First-principles data

formula; space group; system; method; remark; result
tetragonal MgLaPd2Ga; I-4m2, #119; -; r2SCAN meta-GGA; -; "300 K lattice-scattering resistivity in the basal plane 23.98 uOhm cm; c-axis electron-phonon resistivity at 300 K 40.95 uOhm cm; EPC constant λ 0.549; average distance an electron travels between collisions at 300 K 4.930 nm"
tetragonal BeMgZn2S4; P-42m, #111; (100) plane strained biaxially by -1.5%, remaining dimensions unchanged; r2SCAN meta-GGA; -; static relative permittivity 7.6
Y2ZnSi; Amm2; on the lattice of Y2ZnAl; r2SCAN-L; -; calculated E_gap 0.00 eV
trigonal Li3LaP2; P-3m1, #164; -; DFT (PBEsol); -; average volume per atom 17.3 Å3/atom
cubic Sr3MgN; Pm-3m, #221; -; HSE12+SOC; -; lowest Γ-point phonon frequency excluding acoustic modes (imaginary reported as negative) 94.18 cm^-1
trigonal ZrNbTiN3; P-3m1, #164; -; SevenNet-l3i5 (machine-learned potential); without LO-TO splitting; highest optical phonon frequency at Γ 739 cm^-1
cubic SrHfO3; Pm-3m; at 10 GPa; TPSSh; -; average volume per atom 13.2 Å3/atom
Ag2S3; Fdd2; -; mBJ; -; calculated lowest direct band-gap energy E_dir 2.091 eV
monoclinic Ba2CaSnTe4; P2/m, #10; constrained to the Sr2CaSnTe4 lattice; DFT (PBEsol); -; calculated E_gap 1.05 eV
trigonal SrSn2Se3; P-3m1, #164; -; DFT (PBEsol); -; "C33 77.78 GPa; C44 44.92 GPa; νH 0.267; longitudinal wave velocity of the polycrystalline aggregate 4.025 km s⁻¹; transverse acoustic velocity vT in polycrystalline form 2.271 km s⁻¹; Debye temperature ΘD from the average sound velocity 248.1 K"
CaLaSe2; R-3m; -; r2SCAN meta-GGA; -; "basal-plane resistivity scaling figure of merit (ρ0λ) 18.67 10⁻¹⁶ Ω m²; (ρλ)_c 26.73 10⁻¹⁶ Ω m²"
Sc6GaN7; Immm; -; DFT (PBEsol); -; bulk modulus B0 213 GPa
orthorhombic Al5Bi2AsSe3; Pmm2, #25; -; DFT-LDA; -; "directional harmonic mean hole mass ⟨1/mh*⟩⁻¹ 0.252 m0; Al5As3Se3–Al5Bi3Se3 mixing energy (Pmm2 endmembers as reference) 17.26 meV per atom"
WAlO4; C2/m; +3% shear strain between [100] and [010]; HSE06 hybrid DFT; without LO-TO splitting; highest optical phonon frequency at Γ 909 cm^-1
monoclinic Mg2NiN2; C2/m, #12; +3% (001) biaxial strain; r2SCAN+rVV10; -; average volume per atom 12.3 Å3/atom
orthorhombic Sr2IrRhN2; Pmmm, #47; -; r2SCAN+rVV10; -; density of states N(E) averaged over approximately EF ± 0.2 eV 0.315 states/eV per atom